{"compound": "orthorhombic barium metatitanate", "system": "+2% equibiaxial strain in (100)", "experiment": "unstrained BaTiO3 (tetragonal, P4mm): smallest direct gap 3.13 eV (single crystal, 298 K, from k^2 extrapolation, optical absorption edge)", "method": "r2SCANh", "computed minimum direct band gap [eV]": 4.203}
{"compound": "InAlN2", "space_group": "P3m1", "system": "on the lattice of InGaN2", "experiment": "Al0.5In0.5N (alloy, wurtzite, P63mc): optical gap 2.56 eV (film, sputtered on sapphire, degenerate n-type 10^20-10^21 cm-3, Burstein-Moss shifted)", "method": "WC", "computed minimum direct band gap [eV]": 0.560}